YI$_{3}$ (R-3) by r2SCAN+rVV10 -> magnetization M 0.00 μB/atom
beta-SeO$_{2}$ by r2SCAN+rVV10 -> hole self-trapping energy 0.40 eV, self-trapped hole level depth 1.36 eV
BeIn$_{2}$SiO$_{6}$ (C2) by r2SCAN meta-GGA -> volume per atom 10.8 Å³ per atom
ordered Rb$_{0.5}$Na$_{0.25}$Li$_{0.25}$CaI$_{3}$ (C2/m) by r2SCAN meta-GGA -> mass density 3.53 g/cm³, signed distance to the hull of all other phases (positive above) 16 meV per atom, cohesive energy per atom 3.12 eV per atom